With r2SCAN meta-GGA, we obtain for the (311) surface plane of nickel monohydride (Fm-3m) (spin-paired calculation) a surface energy per unit area of 1.54 J/m^2.
With r²SCAN+rVV10, we obtain for the (100) surface plane of LaYbBiTe (F-43m) a surface energy per unit area of 0.57 J/m^2.